Computed values

We ran transition-state theory on r2SCAN+rVV10 on MoCl5 adsorbed on a full inhibitor layer of acetic acid (bound by AcOH → C2H3O2* + ½ H2; 7.4 per nm²), less one molecule per cell, on clean W(110) surface (1.48 nm² surface unit cell, gas-phase pressure of 10 Pa) (remark: not checked against measurements; each molecule is taken to wait as the bound ion; the adsorbed precursor is ionized, so this holds only at about one per cell; with estimated vibrations) and found that its log10 of the equilibrium fractional coverage by the intact molecule at 400 °C, ignoring reactions is 0.0.
When dissociative ionization of gas-phase CHF$_{2}$CF$_{2}$ by electron impact to give C$_{2}$HF$_{3}$⁺ + F + 2e⁻ (parent molecule: 1,1,2,2-tetrafluoroethyl radical) is calculated with ωB97M-V//ωB97X-D3(BJ) (remark: not checked against measurements), the thermodynamic energy threshold E$_{thr}$ at 0 K is 12.35 eV.
When gaseous Ta(C2H6NO)2(NMe2)3 (C2H6NO has SMILES CN(C)[O-]) (from the crystal with space group P21/c, 4 formula units per primitive cell) is calculated with rev-vdW-DF2, the permanent electric dipole moment (μ) is 2.64 D, the mean r(Ta–O) is 2.030 Å and the mean r(Ta–N) is 2.134 Å.
We ran r2SCAN meta-GGA on the N interstitial in normal spinel magnesium aluminum oxide (remark: the spin is unsure; a lower state may be missing) and found that its N local moment for q = 0 (PAW sphere) is 0.41 μ_B.
We ran PBEsol ΔSCF on r2SCAN geometries on a Hf atom (bonded to 5 O at 1.91 to 2.18 Å; 3.0 Å into the monoclinic HfO2(001) from the electrode's outer plane) in a stack of monoclinic-phase HfO$_{2}$(001) capacitor with TaC(001) electrodes (remark: atoms' shifts narrowly missed their lab check; one small model of the interface; a final state screened by an electron from the metal, up to 1 eV under the poorly screened one; the oxide's binding energies are probably too high) and found that its ΔE$_{B}$(Hf 4f) relative to HfF$_{4}$ vapor (solid referred to the Fermi level, vapor to the vacuum level) is -8.42 eV.
When the band of the O-H stretch of weakly hydrogen-bonded OH bonded to Si (2 modes per cell) at the reacting site before the step O-H* + Mo(NtBu)2(NMe2)2 → O-Mo(NtBu)2(NMe2)* + HNMe2 on α-cristobalite SiO2(101) with 4.9 single silanols per nm² (1.6 nm² cell) is calculated with r2SCAN+rVV10 (remark: such values missed their lab check in r2SCAN+rVV10; rough for a hydrogen-bonded group), the Morse-corrected vibrational frequency is 3499 cm^-1.
When an O atom (neighbours Ga at 1.83 Å (which has 3 O), Zn at 1.91 Å (4 O), Zn at 1.95 Å (4 O); 2.39 Å from the defect) at an O vacancy (charge +1; the missing O was bonded to 1 Ga and 3 Zn; nearest metals Ga at 1.7 Å, Zn at 1.8 Å, Zn at 2.8 Å, Zn at 2.8 Å and Zn at 3.1 Å) in amorphous GaZnO_x (Ga/Zn = 1/5) is calculated with LAK on r2SCAN geometries (remark: a learned potential made the glass; this form is never the stable one in HSE06), the s-orbital spin population in the atom's PAW sphere is 0.006 electrons and the p-orbital spin population in the atom's PAW sphere is 0.055 electrons.
We ran scalar-relativistic LDA on an isolated neutral Si–Cs atom pair (lowest electronic state found, relative to the separated-atom limit) (remark: not checked against measurements) and found that its pair potential V(r) at r = 0.6 Å is 834.1 eV, its pair potential V(r) at r = 0.7 Å is 507.2 eV, its pair potential V(r) at r = 0.8 Å is 319.3 eV, its pair potential V(r) at r = 0.9 Å is 212.2 eV, its pair potential V(r) at r = 1 Å is 147.3 eV and its pair potential V(r) at r = 1.1 Å is 104.0 eV.
We ran rev-vdW-DF2 on r2SCAN+rVV10 geometries on the reaction Si-C + HF → Si-F + H-C of one molecule with one Si-C bond in hybrid organosilica glass (SiCOH) with CH$_{2}$ substituted for one in four bridging oxygens (simulation cell Si$_{32}$C$_{16}$O$_{48}$H$_{32}$) (attack on Si bonded to 2 O and 2 C, cleaving one 1.85 Å bond to C that carries 2 H and 2 Si, at 107°, 108° and 120° to that bond, site chosen for low TS energy) (remark: barely checked against measurements; the glass is a bond-switching model; probably about 0.2 eV too low, to judge by coupled cluster on molecules) and found that its transition-state energy relative to the gas-phase molecule and pristine glass is 1.13 eV and its activation energy relative to the molecule's lowest-energy state next to the bond is 1.59 eV.
We ran HSE06 on r2SCAN geometries on an O atom (bonded to 1 In and 3 Zn; 3.38 Å from the defect) at an O vacancy holding one H (charge +1; as H on metal; the missing O was bonded to 2 In and 1 Zn; nearest metals In at 2.1 Å, In at 2.1 Å, Zn at 2.7 Å, Zn at 3.6 Å and Zn at 3.6 Å) in InGaZnO$_{4}$ (amorphous, low density, 5.53 g/cm³) (remark: such values missed their lab check; a learned potential made the glass; the sign means little, as η is near 1) and found that its nuclear quadrupole coupling constant C_Q of ¹⁷O is 2.92 MHz.
We ran r2SCAN meta-GGA on a substitutional Al atom neighboring the C interstitial in Si (silicon) (charge 0, C2v symmetry, local vibrational mode: the highest of 3) and found that its harmonic isotope shift ν(¹³C) − ν(¹²C) for substitution of the defect C atom is -30.9 cm^-1.
We ran ωB97X-D3(BJ) on gaseous MoF4(NH2)⁻ (triplet, anion of: amidotetrafluoromolybdenum) and found that its highest Hirshfeld atomic spin density on any F atom is 0.10 and its Hirshfeld-integrated spin density on the amide (NH2) ligand is 0.03.
We ran HSE06 (relaxed in HSE06) on a peroxo defect of charge +2 arising from hole self-trapping in noncrystalline In-Ga oxide (In:Ga molar ratio 3:1) (within a few Å of a VBM O site, initial bond lengths: O–Ga 1.81 Å, O–In 2.08 and 2.09 Å) (remark: a learned potential made the glass; not checked against measurements, and a related check on crystals missed; one site in one model) and found that its U_eff is -0.67 eV.
We ran r2SCAN+rVV10 on GaN(0001) (initially 0.75 ML NH$_{2}$ + 0.25 ML NH$_{3}$ filling the Ga top sites) with 5.7 F atoms per nm² in place of NH$_{2}$ (cell area 1.05 nm²) (remark: the polar slab has an unscreened field) and found that its highest occupied state of the slab's upper half relative to the vacuum level is -6.16 eV and its conduction band edge of the slab's upper half on the absolute (vacuum) scale is -2.78 eV.
When N-substituted o-HfO$_{2}$ (Pca2₁, polar) with N on 9.38% of anion sites and compensating vacancies on 4.69% of O sites (fully relaxed Hf$_{32}$O$_{55}$N$_{6}$ supercell) is calculated with HSE06 hybrid DFT (remark: not checked against measurements; the polar phase is strongly distorted), the B$_{H}$ is 218 GPa and the G$_{VRH}$ is 102 GPa.
When the elementary step NH$_{3}$* + F* → NH$_{2}$* + HF* on Mo(110) is calculated with RPBE//rev-vdW-DF2, the transition-state energy relative to the separately adsorbed reactants is 0.96 eV.